Calculated properties

crystal & space group & theory & remark & result \\
\hline
trigonal NiCo$_{3}$U$_{5}$ & P3m1, no. 156 & r2SCAN & the magnetic order is undecided & net magnetic moment μ 0.5 μB per atom \\
monoclinic KSbTeSe & P2$_{1}$/c, no. 14 & vdW-DF-cx & - & V/N 33 Å3/atom \\
monoclinic Fe$_{2}$NF$_{3}$ & P2$_{1}$/c, no. 14 & r²SCAN+U & - & net magnetic moment μ 0.0 μB per atom \\
monoclinic La$_{3}$SrSbSe$_{4}$ & P2/m, no. 10 & r2SCAN & - & formation energy -2.1 eV per atom \\